Computed values

We ran DFT-LDA on the (1 0 0) facet of PbGeSSe [Pmn2_1] (10.2-Å-thick slab) and found that its CBM depth below vacuum is 4.3 eV.
When the (0 1 0) facet of ordered Mg0.25Cd0.25Zn0.5O [Cm] (5.0-Å-thick slab) is calculated with PBE+D3(BJ), the CBM depth below vacuum is 4.1 eV.
In experiments on Ga2O3 (C2/m), the electron affinity is 4 eV (approximate). We ran DFT (PBE) on the (0001) surface of alpha-Ga2O3 [R-3c] (6.7 Å film) and found that its CBM depth below vacuum is 4.4 eV.
We ran DFT (PBE) on a two-dimensional crystal of AlGa5Te3Se3 (remark: doubtful) and found that its CBM depth below vacuum is 3.9 eV.